Q: What does r2SCAN on r2SCAN+rVV10 geometries give for a surface O atom (bonded to 2 Si, and to Al of the adsorbate; 2.3 Å below the adsorbate-free surface's top heavy atom) beside intact adsorbed AlMe2(OiPr) on CH3-terminated amorphous SiO2 (4.1 Si-CH3 nm⁻²) (adsorbed at an areal density of 0.69/nm²) (remark: one small patch, and a learned potential made the glass)?
A: The Bader charge on O in the ground state is -1.65 e and the final-state partial charge on O from Bader analysis, including the charge of the core hole is -0.96 e.